Calculated properties

Formula  Symmetry  Functional  Density of electronic states g(E) within roughly 0.2 eV on either side of the Fermi level [states/eV per atom]  Spin polarization near the Fermi level [%]  Largest on-site spin moment [μB]
TaGdSbO  P4/nmm, #129  HSE06  0.360  63.56  6.876